| Compound | Symmetry | System | Functional | Remark | Result |
|---|---|---|---|---|---|
| one Mo atom on free-standing monolayer h-BN with a 21.8° tilt boundary of pentagons and heptagons, with B-B bonds | - | - | RPBE on r2SCAN+rVV10 geometries | the same calculation in r2SCAN+rVV10 missed its lab check | maximum binding energy over all sites, relative to the free atom (positive = bound) 0.31 eV; transition-state energy for penetration relative to the free atom 2.35 eV; energy relative to an adatom on the pristine sheet at its deepest site -0.43 eV; energy change from an adatom on the pristine sheet to the transition state for crossing the sheet 2.22 eV |
| the reaction SiHBr* → SiBr* + H* on Si-terminated tetragonal MoSi2(112) | - | - | optB88-vdW//rev-vdW-DF2 | not checked against measurements; the surface itself rearranges | reaction energy with each species adsorbed separately -0.08 eV |
| gas-phase electron–RuI₄ collision process yielding the RuI₃⁺ fragment ion, a neutral I atom and 2 free electrons | - | - | B2GP-PLYP-D3(BJ)//ωB97X-D3(BJ) | not checked against measurements; includes a large, rough spin-orbit shift; a ground state's spin is unsure | 0 K thermochemical threshold energy 10.50 eV |
| melt-quenched amorphous InGaZnO₄ (quench rate 270 K/ps) | - | O atom (neighbours Ga at 1.84 Å (which has 5 O), Zn at 1.92 Å (4 O), In at 2.10 Å (5 O)), defect-free, melt-quenched sample 3, broadened by 1 eV, energy scale aligned to the experimental peak of ZnO | LAK with a full core hole on r2SCAN geometries | such values missed their lab check; a learned potential made the glass | leading-edge position of the O K-edge XAS at σ_abs = 0.25 Mb 531.45 eV; center of mass of the O K-edge XAS spectrum between 528 and 548 eV 538.60 eV; O K-edge NEXAFS peak position (1st of 3) 535.5 eV; O K-edge absorption peak energy (2nd of 3 peaks) 540.2 eV; O K-edge absorption peak energy (3rd of 3 peaks) 545.3 eV |
| unsupported (1̄01) nanosheet comprising 8 cationic layers of m-Hf₀.₅Zr₀.₅O₂ (P21/c) | - | interleaved Hf and Zr planes, top and bottom surfaces each with 3 NH₃ adsorbed per 35 Å² cell | r2SCAN on r2SCAN+rVV10 geometries | not checked against measurements | surface formation energy (mean of both faces, relative to the crystal and free NH3 at 0 K) 0.28 J/m2; total energy referenced to the bulk monoclinic (P21/c) crystal and isolated NH₃ molecules at T = 0 K 75.7 meV per cation; ΔE per adsorbed NH₃ with respect to the clean film (negative when adsorption is favored) -0.912 eV |
| mercury (Hg) | P6/mmm, no. 191 | r2SCAN-optimized geometry | r2SCAN + spin-orbit coupling + Boltzmann transport with a constant mean free path | the same calculation in r2SCAN missed its lab check; the lattice has imaginary phonons at 295 K in one or more functionals | 295 K ordinary Hall coeff. (low field, B along a, − for electrons, + for holes) -11.8 ×10⁻¹⁰ m³/C; ordinary weak-field Hall coefficient at 295 K with the field along the c axis (negative for electron-like carriers) -10.4 ×10⁻¹⁰ m³/C; low-field ordinary Hall constant at 295 K, averaged over field directions (positive if hole-like) -11.3 ×10⁻¹⁰ m³/C |
| reaction Ir(cod)* + O* → Ir(cyclo[CCH2CH2CHCHCH2CH2CH])* + OH* on Ir(111) | - | cod: 1,5-cyclooctadiene | optB88-vdW//rev-vdW-DF2 | the same calculation in rev-vdW-DF2 missed its lab check | activation barrier with respect to the separately adsorbed reactants 1.44 eV |
| pristine W(110) | - | (1-ethyl-1,4-cyclohexadiene)(ethylbenzene)ruthenium adsorbed, simulation cell cross-section 1.13 nm² | r2SCAN+rVV10 | crowded by its periodic images; the adsorbed molecule has a nearly broken bond | adsorption energy of the intact molecule, negative when bound -5.63 eV |
| rhodium silicide (RhSi) | Pnma, no. 62 | B interstitial migration, parallel to [100], where diffusion is fastest | PBEsol + harmonic transition-state theory on rescaled r2SCAN geometries and vibrations | not checked against measurements | log₁₀[D(100 °C)/(m² s⁻¹)] -20.6; log₁₀[D(400 °C)/(m² s⁻¹)] -14.2; log₁₀[D(800 °C)/(m² s⁻¹)] -11.3; effective activation energy of diffusivity, −k_B d(ln D)/d(1/T), at 400 °C 1.06 eV; base-10 logarithm of the Arrhenius prefactor for diffusion in m²/s at 400 °C -6.3 |
| wurtzite AlN with La on 33.3% of the cation sites | - | stress-free, one quasi-random Al32La16N48 cell | DFT (r2SCAN) | - | κ_⊥ (static, perpendicular to c, fixed strain) 15.97; static dielectric tensor component ε_33 at fixed strain 18.02 |
| a-Si₃N₄ with 4.3 NH₂/nm² and 4.3 NH/nm² | - | reaction [C5H7O2]* + MoOF4 → F* + [C5H7O2]MoOF3 at a full inhibitor layer of acetylacetone (enol) (bound by Hacac + NH2* → C5H7O2* + NH3; 3.4 per nm²), less one molecule per cell,, at a gas pressure of 10 Pa, in a 1.16 nm² simulation cell | transition-state theory on HSE06-D3(BJ)//r2SCAN+rVV10 | not checked against measurements; an unconfirmed saddle; its edge-sharing tetrahedra may be unusually reactive; one patch of a glass that a learned potential made; the slab has a lower form; with estimated vibrations | log10(r_net / s⁻¹) per site at 250 °C, competing reactions neglected -13.6; log10(r_net / s⁻¹) per site at 400 °C, competing reactions neglected -10.6; log10(r_net / s⁻¹) per site at 550 °C, competing reactions neglected -8.7 |
| tetragonal (P42/nmc) ZrO₂ co-doped with Gd on 12.5% and Ge on 6.25% of the cation sites, with compensating vacancies on 3.12% of the O sites | - | fully relaxed Zr₂₆Gd₄Ge₂O₆₂ supercell, one special quasi-random structure | hybrid DFT (HSE06) | not checked against measurements; the tetragonal cell is distorted, and is tetragonal only on average; 4f levels left out | calculated electronic band gap (counting any defect levels) 5.48 eV |